According to r2SCAN+rVV10, MeSH adsorbed on bare Si(100), with buckled dimers (p(2×2)) (molecular adsorption, coverage 0.85 nm⁻²) (remark: at best metastable, as a reacted form is lower in r2SCAN+rVV10) has a shortest adsorbate–surface S–Si distance of 2.31 angstrom, a largest S-H bond length change, adsorbed minus free molecule of 0.029 angstrom, a largest C-H bond length change, adsorbed minus free molecule of 0.002 angstrom and a largest S-C bond length change, adsorbed minus free molecule of -0.001 angstrom.